Computed values

| Formula | Space group | Method | Average volume per atom [Å³ per atom] |
|---|---|---|---|
| Rb₃₁RaAcTi₇O₃₂ | P1 | r2SCANh | 22 |
| Sc₃AsSe₃ | I4₁32 | r2SCAN+rVV10 | 23 |
| Mn₅Pt₅Sb₄ | I4̄ | r2SCAN | 21 |
| Cs₃Nb₈O₁₂ | I4/mmm | r2SCAN | 16 |
| La₅NSe₄ | I4/m | r2SCAN | 26 |
| ScSeS | C2/m | r2SCAN | 22 |
| Li₃Ta₈Ir₈Al₃Sn₃Ge₂ | R3m | r2SCAN | 17 |
| AcGaO₃ | R3̄c | r2SCAN | 12 |